Relaxed structures from a DFT study of Si on Ge's site at the perfect screw dislocation in Ge (Fd-3m)

They can include metastable forms and reference structures, such as a clean host or a free molecule. Learned potentials proposed many of the starting structures, and made any amorphous part.

The defect in the dipole's cell (Ge575Si), relaxed in r2SCAN:
576
Lattice="21.2816 -19.7002 2.0054 20.7081 19.7002 -2.014 0 0 16.0607" pbc="T T T"
Ge 30.173 10.25 -1.005
Ge 27.839 9.479 -0.774
Ge 13.867 6.905 -0.658
Ge 13.872 9.363 -0.723
Ge 25.522 6.195 -0.562
Ge 16.189 10.207 -0.582
Ge 23.176 10.286 -0.566
Ge 25.488 13.589 -0.606
Ge 18.554 6.139 -0.488
Ge 20.869 6.984 -0.478
Ge 20.857 9.443 -0.522
Ge 16.187 12.668 -0.548
Ge 23.166 12.748 -0.514
Ge 18.502 13.508 -0.471
Ge 18.588 3.682 -0.342
Ge 18.477 15.966 -0.334
Ge 20.783 16.822 -0.312
Ge 20.717 19.278 -0.055
Ge 14.191 -0.474 0.05
Ge 16.449 0.381 -0.032
Ge 40.812 0.404 0.004
Ge 5.838 0.471 0.085
Ge 30.097 0.524 0.26
Ge 25.752 -3.664 0.411
Ge 14.116 -2.938 0.374
Ge 5.715 2.92 0.373
Ge 36.068 3.617 0.397
Ge 33.752 2.747 0.518
Ge 28.07 -2.817 0.557
Ge 8.048 3.671 0.629
Ge 11.827 -6.296 0.747
Ge 11.837 -3.876 0.668
Ge 8.046 6.151 0.732
Ge 30.463 -6.968 0.871
Ge 31.351 6.969 0.876
Ge 10.36 9.422 1.01
Ge 31.359 9.43 0.951
Ge 9.473 -6.988 1.083
Ge 10.361 6.954 1.091
Ge 32.775 -6.16 1.228
Ge 28.999 6.271 1.21
Ge 12.696 10.197 1.236
Ge 32.773 -3.679 1.33
Ge 28.99 3.849 1.286
Ge 26.678 10.288 1.286
Ge 26.675 12.757 1.348
Ge 7.064 -2.775 1.439
Ge 12.754 2.799 1.405
Ge 15.051 6.109 1.399
Ge 17.362 9.403 1.443
Ge 24.35 9.472 1.423
Ge 15.012 13.485 1.447
Ge 22.042 6.168 1.538
Ge 17.371 6.943 1.493
Ge 24.358 7.012 1.457
Ge 19.679 10.244 1.485
Ge 19.668 12.703 1.531
Ge 21.982 13.546 1.519
Ge 4.749 -3.642 1.563
Ge 35.107 -2.938 1.589
Ge 26.709 2.92 1.586
Ge 15.072 3.646 1.551
Ge 10.754 -0.567 1.674
Ge 19.762 2.858 1.702
Ge 22.068 3.708 1.677
Ge 21.949 16.004 1.665
Ge 34.974 -0.489 1.87
Ge 26.642 0.456 1.908
Ge 17.542 -0.453 2.037
Ge 24.382 -0.398 1.991
Ge 2.291 0.438 1.988
Ge 12.971 0.37 1.964
Ge 19.843 0.404 1.983
Ge 37.295 0.374 1.981
Ge 6.973 -0.34 2.116
Ge 20.039 -16.84 2.274
Ge 22.345 -15.985 2.297
Ge 22.237 -3.699 2.303
Ge 17.595 -2.91 2.279
Ge 24.542 -2.844 2.347
Ge 22.321 -13.526 2.433
Ge 19.955 -7.002 2.439
Ge 22.269 -6.157 2.449
Ge 15.288 -3.755 2.383
Ge 37.254 2.823 2.354
Ge 4.544 3.74 2.387
Ge 17.654 -12.769 2.475
Ge 24.635 -12.685 2.51
Ge 17.647 -10.306 2.528
Ge 24.634 -10.224 2.544
Ge 19.965 -9.462 2.484
Ge 15.301 -6.213 2.523
Ge 15.332 -13.613 2.567
Ge 26.956 -6.922 2.621
Ge 10.625 -2.893 2.614
Ge 12.985 -9.498 2.735
Ge 26.951 -9.38 2.686
Ge 12.989 -7.047 2.741
Ge 29.311 -3.654 2.695
Ge 32.546 3.635 2.657
Ge 29.294 -6.127 2.815
Ge 9.201 3.007 2.763
Ge 32.545 6.106 2.801
Ge 30.107 0.586 2.915
Ge 9.103 0.597 3.048
Ge 30.176 10.264 3.016
Ge 33.98 -7.048 3.234
Ge 8.299 -6.131 3.163
Ge 30.197 2.995 3.208
Ge 11.549 6.116 3.17
Ge 8.315 -3.656 3.283
Ge 11.553 3.644 3.315
Ge 27.847 7.013 3.284
Ge 13.863 9.403 3.299
Ge 27.846 9.475 3.271
Ge 31.622 -2.892 3.364
Ge 13.872 6.936 3.364
Ge 16.189 10.216 3.434
Ge 23.172 10.277 3.446
Ge 25.484 13.577 3.396
Ge 18.547 6.131 3.525
Ge 25.524 6.2 3.461
Ge 20.863 6.977 3.533
Ge 20.854 9.436 3.49
Ge 16.18 12.675 3.467
Ge 23.165 12.738 3.497
Ge 18.495 13.517 3.546
Ge 36.282 -3.757 3.592
Ge 3.544 -2.838 3.632
Ge 16.264 2.819 3.618
Ge 25.543 3.742 3.589
Ge 38.589 -2.912 3.695
Ge 23.238 2.893 3.707
Ge 18.576 3.671 3.669
Ge 18.469 15.977 3.686
Ge 20.775 16.827 3.709
Ge 38.53 -0.454 3.934
Ge 27.976 -0.344 3.86
Ge 3.378 -0.393 3.986
Ge 21.009 -0.421 4.021
Ge 16.31 0.372 3.989
Ge 23.293 0.438 3.989
Ge 33.965 0.37 4.012
Ge 40.832 0.402 3.988
Ge 20.69 19.281 3.988
Ge 13.991 -0.49 4.099
Ge 5.636 0.459 4.067
Ge 23.521 -16.808 4.276
Ge 18.86 -16.029 4.317
Ge 18.765 -3.731 4.303
Ge 21.071 -2.877 4.279
Ge 31.751 -0.569 4.305
Ge 18.79 -6.19 4.44
Ge 25.743 -3.641 4.422
Ge 14.113 -2.938 4.388
Ge 5.712 2.922 4.391
Ge 36.066 3.644 4.428
Ge 18.832 -13.568 4.461
Ge 25.808 -13.503 4.52
Ge 21.149 -12.721 4.451
Ge 21.141 -10.26 4.494
Ge 23.46 -9.417 4.536
Ge 16.476 -7.03 4.518
Ge 23.453 -6.955 4.483
Ge 28.06 -2.778 4.541
Ge 14.165 -12.79 4.624
Ge 16.479 -9.49 4.552
Ge 25.773 -6.109 4.581
Ge 11.78 -3.689 4.644
Ge 33.747 2.798 4.57
Ge 28.129 -12.687 4.695
Ge 14.164 -10.334 4.692
Ge 28.129 -10.229 4.709
Ge 11.782 -6.168 4.748
Ge 7.992 3.86 4.685
Ge 8.001 6.28 4.763
Ge 30.466 -6.985 4.893
Ge 31.358 6.948 4.88
Ge 30.458 -9.446 4.966
Ge 10.364 9.43 5.028
Ge 31.357 9.415 4.959
Ge 9.467 -6.969 5.11
Ge 10.356 6.969 5.1
Ge 32.821 -6.297 5.231
Ge 29.044 6.144 5.241
Ge 32.831 -3.878 5.31
Ge 29.046 3.663 5.345
Ge 12.693 10.214 5.285
Ge 26.66 10.312 5.298
Ge 7.074 -2.817 5.42
Ge 15.05 6.093 5.411
Ge 24.344 9.471 5.439
Ge 26.658 12.768 5.366
Ge 12.764 2.761 5.452
Ge 17.37 6.937 5.509
Ge 24.349 7.011 5.473
Ge 17.363 9.4 5.456
Ge 19.682 10.242 5.498
Ge 19.673 12.704 5.541
Ge 15.014 13.486 5.473
Ge 21.99 13.55 5.531
Ge 4.756 -3.663 5.564
Ge 35.11 -2.94 5.602
Ge 26.712 2.919 5.603
Ge 15.08 3.625 5.57
Ge 22.034 6.172 5.551
Ge 9.072 0.55 5.689
Ge 19.754 2.859 5.712
Ge 22.06 3.713 5.688
Ge 21.96 16.01 5.674
Ge 35.186 -0.477 5.925
Ge 26.84 0.471 5.892
Ge 17.537 -0.456 6.001
Ge 6.856 -0.389 5.98
Ge 24.519 -0.39 6.003
Ge 19.821 0.403 5.969
Ge 37.443 0.375 6.008
Ge 12.855 0.326 6.128
Ge 2.284 0.436 6.056
Ge 20.046 -16.845 6.283
Ge 22.352 -15.995 6.307
Ge 22.248 -3.688 6.323
Ge 17.587 -2.911 6.284
Ge 22.327 -13.534 6.446
Ge 15.283 -3.761 6.401
Ge 24.561 -2.836 6.375
Ge 37.277 2.82 6.359
Ge 4.54 3.74 6.4
Ge 17.658 -12.756 6.495
Ge 24.642 -12.691 6.525
Ge 17.651 -10.296 6.545
Ge 19.969 -9.454 6.502
Ge 19.961 -6.994 6.459
Ge 15.301 -6.219 6.529
Ge 22.277 -6.148 6.467
Ge 15.339 -13.596 6.596
Ge 24.633 -10.232 6.559
Ge 26.95 -6.951 6.629
Ge 9.202 2.874 6.63
Ge 12.979 -9.498 6.718
Ge 26.958 -9.417 6.693
Ge 12.979 -7.038 6.704
Ge 29.27 -3.66 6.679
Ge 32.508 3.637 6.708
Ge 29.273 -6.131 6.823
Ge 10.627 -3.022 6.777
Ge 32.524 6.112 6.828
Ge 31.719 -0.615 6.946
Ge 30.173 10.25 7.025
Ge 10.726 -0.612 7.062
Ge 8.278 -6.127 7.188
Ge 31.622 -3.024 7.232
Ge 11.529 6.11 7.178
Ge 27.836 7.026 7.249
Ge 33.974 -7.028 7.306
Ge 8.276 -3.658 7.331
Ge 11.512 3.636 7.298
Ge 13.871 9.365 7.308
Ge 27.839 9.477 7.255
Ge 30.199 2.87 7.379
Ge 13.867 6.906 7.372
Ge 16.189 10.207 7.448
Ge 25.488 13.589 7.423
Ge 18.554 6.139 7.542
Ge 25.523 6.194 7.468
Ge 20.858 9.443 7.508
Ge 23.176 10.286 7.463
Ge 16.187 12.667 7.482
Ge 23.167 12.748 7.516
Ge 36.277 -3.757 7.606
Ge 3.566 -2.841 7.637
Ge 16.282 2.827 7.644
Ge 25.536 3.737 7.608
Ge 20.869 6.983 7.552
Ge 18.502 13.508 7.559
Ge 38.581 -2.91 7.723
Ge 23.229 2.892 7.713
Ge 18.588 3.681 7.688
Ge 18.477 15.967 7.696
Ge 20.782 16.822 7.718
Ge 33.849 0.322 7.876
Ge 38.527 -0.456 8.007
Ge 3.518 -0.393 8.007
Ge 20.983 -0.421 8.009
Ge 27.857 -0.387 8.031
Ge 16.449 0.38 7.997
Ge 23.284 0.435 7.954
Ge 40.81 0.404 8.035
Ge 20.716 19.278 7.976
Ge 14.191 -0.474 8.079
Ge 5.837 0.471 8.115
Ge 23.514 -16.806 8.302
Ge 18.873 -16.022 8.328
Ge 18.756 -3.726 8.314
Ge 21.063 -2.875 8.29
Ge 30.075 0.546 8.331
Ge 25.753 -3.663 8.442
Ge 14.116 -2.938 8.404
Ge 5.714 2.92 8.404
Ge 36.074 3.624 8.429
Ge 18.841 -13.564 8.473
Ge 25.81 -13.501 8.545
Ge 21.154 -12.72 8.462
Ge 21.144 -10.262 8.507
Ge 23.461 -9.42 8.55
Ge 16.466 -7.03 8.535
Ge 23.452 -6.96 8.5
Ge 18.782 -6.186 8.454
Ge 14.149 -12.776 8.644
Ge 16.473 -9.49 8.569
Ge 25.772 -6.125 8.594
Ge 28.071 -2.816 8.59
Ge 33.759 2.757 8.552
Ge 14.146 -10.307 8.706
Ge 11.837 -3.876 8.698
Ge 8.047 3.671 8.659
Ge 28.123 -12.664 8.762
Ge 28.126 -10.211 8.756
Ge 11.827 -6.297 8.777
Ge 8.046 6.151 8.763
Ge 30.462 -6.969 8.903
Ge 31.351 6.969 8.907
Ge 30.463 -9.437 8.982
Ge 10.36 9.422 9.041
Ge 31.359 9.431 8.981
Ge 9.473 -6.989 9.113
Ge 10.361 6.954 9.121
Ge 28.997 6.276 9.244
Ge 32.774 -6.162 9.264
Ge 28.987 3.856 9.322
Ge 12.696 10.198 9.269
Ge 26.678 10.287 9.315
Ge 32.77 -3.68 9.372
Ge 12.754 2.799 9.435
Ge 15.051 6.108 9.429
Ge 26.675 12.756 9.377
Ge 7.064 -2.775 9.469
Ge 17.372 6.943 9.523
Ge 24.358 7.012 9.487
Ge 17.363 9.402 9.473
Ge 24.35 9.471 9.453
Ge 19.68 10.244 9.515
Ge 15.013 13.484 9.478
Ge 21.982 13.546 9.549
Ge 4.749 -3.642 9.593
Ge 35.106 -2.938 9.621
Ge 26.707 2.921 9.618
Ge 15.072 3.646 9.581
Ge 22.042 6.168 9.568
Ge 19.669 12.703 9.561
Ge 10.755 -0.568 9.704
Ge 19.762 2.858 9.732
Ge 22.068 3.708 9.707
Ge 21.949 16.004 9.694
Ge 34.976 -0.49 9.912
Ge 26.633 0.457 9.942
Ge 24.376 -0.398 10.024
Ge 2.29 0.439 10.019
Ge 12.972 0.37 9.994
Ge 19.844 0.404 10.012
Ge 37.296 0.375 10.019
Ge 17.542 -0.453 10.066
Ge 6.973 -0.341 10.146
Ge 20.039 -16.84 10.304
Ge 22.345 -15.984 10.327
Ge 22.236 -3.699 10.334
Ge 17.595 -2.91 10.308
Ge 15.288 -3.755 10.413
Ge 24.541 -2.844 10.378
Ge 37.256 2.823 10.385
Ge 4.544 3.741 10.418
Ge 22.321 -13.526 10.463
Ge 17.657 -12.766 10.506
Ge 24.636 -12.685 10.541
Ge 19.966 -9.461 10.514
Ge 19.955 -7.001 10.47
Ge 22.269 -6.156 10.48
Ge 15.336 -13.608 10.598
Ge 17.648 -10.304 10.558
Ge 24.634 -10.224 10.575
Ge 15.301 -6.213 10.553
Ge 10.626 -2.893 10.644
Ge 26.951 -9.379 10.716
Ge 26.956 -6.92 10.652
Ge 29.312 -3.65 10.728
Ge 32.547 3.639 10.69
Ge 12.985 -9.498 10.765
Ge 12.989 -7.047 10.771
Ge 29.295 -6.124 10.847
Ge 9.201 3.007 10.793
Ge 32.545 6.108 10.833
Ge 30.101 0.592 10.981
Ge 30.175 10.265 11.047
Ge 9.103 0.597 11.077
Ge 8.299 -6.131 11.193
Ge 30.195 3.004 11.244
Ge 11.55 6.115 11.201
Ge 33.979 -7.047 11.269
Ge 8.315 -3.656 11.313
Ge 11.553 3.644 11.345
Ge 27.845 7.018 11.316
Ge 13.864 9.401 11.33
Ge 27.845 9.478 11.303
Ge 31.619 -2.881 11.407
Ge 13.873 6.934 11.394
Ge 25.484 13.576 11.426
Ge 25.523 6.201 11.492
Ge 20.854 9.436 11.52
Ge 16.19 10.215 11.464
Ge 23.172 10.277 11.477
Ge 16.181 12.674 11.498
Ge 23.165 12.737 11.527
Ge 36.283 -3.758 11.622
Ge 16.264 2.819 11.648
Ge 25.541 3.743 11.621
Ge 18.547 6.131 11.555
Ge 20.863 6.976 11.563
Ge 18.496 13.516 11.576
Ge 38.589 -2.912 11.726
Ge 3.545 -2.838 11.662
Ge 23.236 2.893 11.738
Ge 18.576 3.671 11.699
Ge 18.47 15.977 11.716
Ge 20.776 16.826 11.739
Ge 27.965 -0.342 11.896
Ge 38.53 -0.454 11.969
Ge 3.379 -0.394 12.016
Ge 16.31 0.372 12.019
Ge 23.288 0.439 12.021
Ge 40.833 0.402 12.022
Ge 20.693 19.28 12.019
Ge 13.991 -0.49 12.129
Ge 21.005 -0.421 12.052
Ge 33.958 0.367 12.051
Ge 5.637 0.459 12.097
Ge 23.521 -16.808 12.306
Ge 18.861 -16.028 12.348
Ge 18.764 -3.731 12.334
Ge 21.07 -2.876 12.31
Ge 14.113 -2.938 12.418
Ge 31.741 -0.563 12.391
Ge 5.712 2.922 12.421
Ge 18.833 -13.567 12.492
Ge 21.15 -12.721 12.482
Ge 21.141 -10.26 12.524
Ge 16.476 -7.03 12.548
Ge 23.453 -6.954 12.514
Ge 18.79 -6.19 12.471
Ge 25.741 -3.641 12.453
Ge 36.067 3.644 12.458
Ge 25.808 -13.502 12.551
Ge 16.479 -9.49 12.582
Ge 23.46 -9.417 12.567
Ge 25.773 -6.108 12.612
Ge 28.057 -2.775 12.572
Ge 33.748 2.798 12.602
Ge 14.166 -12.788 12.655
Ge 28.129 -12.686 12.726
Ge 14.164 -10.333 12.722
Ge 28.13 -10.228 12.74
Ge 11.78 -3.688 12.674
Ge 7.992 3.86 12.715
Ge 11.781 -6.168 12.778
Ge 8.001 6.28 12.794
Ge 30.467 -6.984 12.924
Ge 31.357 6.95 12.911
Ge 30.458 -9.445 12.996
Ge 31.356 9.417 12.99
Ge 9.467 -6.968 13.14
Ge 10.356 6.968 13.13
Ge 10.365 9.429 13.058
Ge 32.82 -6.292 13.265
Ge 32.83 -3.871 13.345
Ge 29.042 6.149 13.273
Ge 12.693 10.213 13.314
Ge 26.659 10.314 13.33
Ge 29.044 3.67 13.377
Ge 15.05 6.092 13.442
Ge 26.658 12.77 13.397
Ge 7.075 -2.818 13.45
Ge 12.764 2.76 13.482
Ge 17.37 6.937 13.539
Ge 24.348 7.012 13.504
Ge 17.363 9.4 13.486
Ge 24.344 9.472 13.47
Ge 19.682 10.242 13.528
Ge 15.016 13.485 13.503
Ge 4.756 -3.663 13.594
Ge 35.112 -2.942 13.631
Ge 26.711 2.921 13.634
Ge 15.081 3.624 13.6
Ge 22.034 6.172 13.582
Ge 19.673 12.703 13.571
Ge 21.99 13.549 13.561
Ge 9.072 0.55 13.719
Ge 19.753 2.859 13.743
Ge 22.059 3.714 13.719
Ge 21.961 16.01 13.705
Ge 26.833 0.472 13.925
Ge 17.536 -0.456 14.032
Ge 35.181 -0.48 13.958
Ge 6.856 -0.389 14.01
Ge 24.514 -0.389 14.034
Ge 19.819 0.404 14.001
Ge 37.439 0.374 14.042
Ge 2.286 0.436 14.087
Ge 12.855 0.325 14.158
Ge 20.046 -16.844 14.314
Ge 22.352 -15.994 14.338
Ge 17.587 -2.911 14.314
Ge 15.283 -3.761 14.432
Ge 22.247 -3.688 14.354
Ge 24.559 -2.836 14.405
Ge 37.277 2.819 14.39
Ge 4.541 3.74 14.431
Ge 22.328 -13.533 14.477
Ge 17.658 -12.756 14.525
Ge 19.969 -9.453 14.533
Ge 19.96 -6.994 14.489
Ge 22.277 -6.148 14.498
Ge 15.34 -13.595 14.626
Ge 24.643 -12.69 14.555
Ge 17.651 -10.295 14.575
Ge 24.635 -10.23 14.589
Ge 15.301 -6.219 14.56
Ge 12.979 -9.498 14.749
Ge 26.961 -9.413 14.724
Ge 12.979 -7.037 14.735
Ge 26.954 -6.945 14.659
Ge 29.278 -3.649 14.707
Ge 9.202 2.874 14.661
Ge 32.508 3.639 14.735
Ge 10.627 -3.021 14.808
Ge 29.279 -6.123 14.852
Ge 32.524 6.113 14.858
Si 31.729 -0.615 14.983
Ge 10.726 -0.612 15.092
Ge 8.278 -6.127 15.219
Ge 11.529 6.109 15.208
Ge 33.976 -7.03 15.335
Ge 31.628 -2.981 15.26
Ge 11.512 3.636 15.329
Ge 27.835 7.028 15.28
Ge 8.276 -3.657 15.362
Ge 30.203 2.863 15.4
Ge 36.278 -3.758 15.636
Ge 25.536 3.738 15.638
Ge 3.567 -2.842 15.668
Ge 16.282 2.827 15.675
Ge 23.228 2.893 15.744
Ge 38.583 -2.91 15.753
Ge 33.816 0.305 15.897
Ge 38.53 -0.457 16.036
Ge 3.519 -0.393 16.038
Ge 20.982 -0.421 16.04
Ge 23.282 0.436 15.986
Ge 27.863 -0.389 16.055
Ge 23.515 -16.806 16.333
Ge 18.756 -3.726 16.345
Ge 21.062 -2.875 16.321
Ge 18.872 -16.022 16.358
Ge 18.84 -13.565 16.503
Ge 21.154 -12.721 16.492
Ge 21.144 -10.262 16.537
Ge 23.452 -6.961 16.53
Ge 18.781 -6.186 16.485
Ge 25.81 -13.501 16.575
Ge 16.473 -9.49 16.599
Ge 23.461 -9.42 16.58
Ge 16.466 -7.03 16.565
Ge 25.772 -6.125 16.624
Ge 14.149 -12.776 16.674
Ge 14.146 -10.307 16.736
Ge 28.123 -12.664 16.792
Ge 28.127 -10.21 16.786
Ge 30.463 -9.436 17.012
